First-principles data

Sr3BiO6 (R-3, No. 148)
functional: DFT (r2SCAN)
remark: may be too low, without LO-TO splitting
maximum phonon wavenumber: 572 cm⁻¹